formula, symmetry, method, result
Y6RuBr10, P-1, r²SCAN+rVV10, NN Y–Ru separation 2.61 angstrom; NN Y–Br separation 2.79 angstrom
Ag3GaS3, P21/c, DFT-r2SCAN, NN Ga–S separation 2.23 angstrom; NN Ag–S separation 2.49 angstrom